Simulation summary

According to DFT-PBEsol, orthorhombic CsUCuSe3 (Cmcm, orthorhombic) (+1.5% isotropic strain within the (100) plane) has a largest U–ligand distance in the first coordination shell of 2.813 Å and an out-of-plane strain ε_⊥ for the (100) orientation of -0.495 %.
According to DFT-r2SCAN, β-UCdO4 (+1.6% [001] uniaxial strain) has a largest U–ligand distance in the first coordination shell of 2.191 Å and an average strain perpendicular to the loading direction of -0.676 %.